## EuBi₂O₄Cl in P4/mmm
PBE results
largest atomic moment: 6.01 μB
magnetisation: 0.00 T
lead of parallel spins over the best other order: -6 meV per magnetic atom

## MnAs₂O₄ in I4̄
r²SCAN+U results
largest atomic moment: 4.10 μB
magnetisation: 0.00 T
lead of parallel spins over the best other order: -33 meV per magnetic atom

## CuNi₂O₃ in C2/m
HSE06 results
largest atomic moment: 1.68 μB
magnetisation: 0.00 T

## Al₂CrBO₆ in P2₁
r²SCAN+U results
largest atomic moment: 2.32 μB
magnetisation: 0.00 T
lead of parallel spins over the best other order: -1.8 meV per magnetic atom

## CsZrBr₃ in P6̄m2
r²SCAN+rVV10 results
largest atomic moment: 0.53 μB
magnetisation: 0.00 T
lead of parallel spins over the best other order: -6 meV per magnetic atom

## K₂Ni₃S₂ in R3̄m
r2SCAN results
largest atomic moment: 0.65 μB
magnetisation: 0.14 T
size of the spin polarisation at Fermi level: 100 %
lead of parallel spins over the best other order: 1 meV per magnetic atom

## TiOF in Pna21
r²SCAN+U results
remark: the magnetic order is undecided
largest atomic moment: 0.71 μB
magnetisation: 0.34 T
lead of parallel spins over the best other order: 0.0 meV per magnetic atom

## sodium manganese trifluoride in Fdd2
r²SCAN+U results
largest atomic moment: 4.25 μB
magnetisation: 0.82 T
lead of parallel spins over the best other order: 2 meV per magnetic atom